First-principles data

r²SCAN gives the (111) surface of L12 Fe3Ni (space group Pm-3m) a vacuum work function of 4.91 eV. r²SCAN predicts that Ga₂Sr₂S₅(100) (space group Pbca, orthorhombic) has a γ_surf of 0.47 J/m^2. r²SCAN gives Nb₂Se (space group C2/m, monoclinic) a √⟨v_F²⟩ of 2.88 10⁵ m/s, an a-axis plasma energy ħω_p of 2.40 eV, a plasma frequency ω_p along b of 2.74 eV and an unscreened plasma frequency along c of 2.13 eV. r²SCAN gives YAl3C3 (space group P63/mmc) a mean atomic volume of 12.5 Å^3/atom. GGA-PBEsol gives Sc2CoIn (space group P4/mmm) (wavelength: 633, thickness: 10) a b* of -2, a chroma in the L*a*b* color space of 3, an α_sol (flat surface) of 45 %, a daylight transmittance at a film thickness of 10 nm of 23 %, a width of the photon-energy range with indefinite permittivity of 0.00 eV and a polarization contrast in reflectance at 633 nm of 3 points. r²SCAN predicts that SnLaBa (space group I4/mmm, tetragonal) has a mean atomic volume of 40.4 Å^3/atom. HSE gives K₂GeSe₃ (space group P1̄, triclinic) a calculated smallest direct band-gap energy E_g,dir of 2.77 eV. r²SCAN gives Rh₂Y₂Ge (space group C2/c, monoclinic) a phonon-limited resistivity along the most conductive direction at 300 K of 59.89 uOhm cm. Meep, on r2SCAN gives Ti₂Y₂LiO₅S₂ (space group Immm, orthorhombic) a contrast of the reticle's dense line/space pattern of 97.4 % and a two-pitch best-focus delta of the mask of 5.1 nm. r²SCAN predicts that AuSi(101̄1) (space group P6₃/mmc, hexagonal) has a vacuum work function of 4.84 eV. an independent-particle absorption spectrum (r2SCAN, shifted to HSE06's gap) predicts that o-zirconium(IV) nitride has a calculated absorption onset offset E_onset − E_g of 0.20 eV, an optical anisotropy Δn (589 nm) of 0.250 and an index of refraction at 589 nm of 3.29. Experiment gives Zr3N4 (phase not stated) a refractive index of 3.2. r2SCAN, quasi-harmonic to first order gives Hf2Ni2Rh4B (space group I4/mmm) a mean linear thermal expansion coefficient at 300 K from r2SCAN of 7.9 ×10⁻⁶ K⁻¹, a mean linear CTE (300–1000 K, r2SCAN) of 8.4 ×10⁻⁶ K⁻¹, an average Grüneisen parameter at 300 K (r2SCAN) of 1.91 and a r2SCAN thermal pressure coefficient at 300 K of 5.33 MPa/K. r2SCAN+rVV10 predicts that CuMnInSe3 (space group P-4) has a modulus of rigidity of 19 GPa and a Young's modulus E of 52 GPa. Boltzmann equation in r2SCAN, with Sr's mass set to 40.1 gives strontium scandate (space group Pnma, orthorhombic) (temperature: 300, grain: 20, mass of: Sr, mass: 40.1) a mean LTC at 300 K and 20 nm grain size from BTE calculations with the r2SCAN meta-GGA after changing one element's atomic mass of 4.36 W m-1 K-1. r²SCAN gives RhCoAs(001) (space group Pnma, orthorhombic) a γ_surf of 1.48 J/m^2. rev-vdW-DF2 gives dicalcium nitride (space group R3̄m, rhombohedral) a heat of formation of -0.90 eV/atom. r²SCAN predicts that In₃ZnTi₄ (space group P4/mmm, tetragonal) has a signed spin polarisation of the current (majority +, minority −) of 0.00 %, a smallest principal value of the plasma frequency tensor of 1.47 eV, a maximum plasma frequency over all directions of 4.13 eV, a resistivity × mean free path (ρλ) of 18.3 10⁻¹⁶ Ω m², a resistivity–mean free path product along the most favorable axis of 12.9 10⁻¹⁶ Ω m² and a resistivity scaling figure of merit ρ_0 × λ (worst axis) of 123.5 10⁻¹⁶ Ω m². r2SCAN+rVV10 gives BaZr(BO3)2 (space group R-3c) a heat of formation of -3.22 eV/atom. strained cells' stresses (r2SCAN+rVV10) predicts that Sc₂GeTe₄ (space group C2/m, monoclinic) has a longitudinal modulus M passed to AMSET of 76 GPa. HSE gives calcium metasilicate (space group Pbca, orthorhombic) a calculated smallest direct band-gap energy E_g,dir of 6.56 eV. HSE gives GaNdTe₂ (space group R3̄m, rhombohedral) (remark: 4f levels left out) a calculated smallest direct band-gap energy E_g,dir of 1.37 eV. r²SCAN predicts that scandium hexaboride (space group Pm3̄m, cubic) has a calculated electronic band gap of 0.00 eV. r2SCAN+rVV10 predicts that CdAs2 (space group I4122) has a magnetic moment of 0.00 μB per atom. r²SCAN predicts that Ca₂Na₅ (space group R3̄m, rhombohedral) has a mean atomic volume of 40.2 Å^3/atom. r²SCAN gives TcCs₂F₆ (space group P3̄m1, trigonal) a magnetic moment of 0.00 μB per atom. r2SCAN+rVV10 predicts that GdCa₂O₃ (space group P3̄m1, trigonal) has a heat of formation of -3.18 eV/atom. r²SCAN predicts that NbThSi₃ (space group P6₃/mmc, hexagonal) has a r2SCAN product λ⟨ω²⟩ of EPC constant and mean square phonon frequency of 212 meV² and a logarithmic average phonon frequency ω_log of 21.6 meV. the Bethe-Salpeter equation for an X-ray absorption spectrum (on r2SCAN's bands) predicts that Sc2TiO5 (space group Cmc21) has a BSE-calculated cross-section σ at the first peak of the oxygen K-edge NEXAFS spectrum of 1.68 Mb. r2SCAN+rVV10, quasi-harmonic to first order gives CaGeTe₂ (space group R3̄m, rhombohedral) a mean linear thermal expansion coefficient at 300 K from r2SCAN of 24.1 ×10⁻⁶ K⁻¹, an average Grüneisen parameter at 300 K (r2SCAN) of 2.44, a r2SCAN thermal pressure coefficient at 300 K of 3.33 MPa/K, an α_a (300 K, r2SCAN) of 31.3 ×10⁻⁶ K⁻¹, a linear thermal expansion coefficient along the b axis at 300 K (r2SCAN) of 31.3 ×10⁻⁶ K⁻¹ and an α_c (300 K, r²SCAN) of 9.9 ×10⁻⁶ K⁻¹. r2SCAN+rVV10 predicts that ZrSeS₂(001) (space group P2₁/m, monoclinic) has a γ_surf of 0.16 J/m^2. r²SCAN predicts that MgCuAgSiS₄ (space group Pc, monoclinic) has a bulk modulus K of 71 GPa. AMSET in r2SCAN with spin-orbit coupling predicts that FeSi-type ruthenium monosilicide (space group P2₁3, cubic) (temperature: 300, carriers: electrons, doping: 19) has a μ_e (AMSET, 300 K) of 114 cm²/(V s), a Seebeck coefficient calculated with AMSET at 300 K and an electron concentration of 10¹⁹ cm⁻³ of -342 uV/K and an n-type PF_max at 300 K calculated with AMSET of 459.4 μW/(cm K²).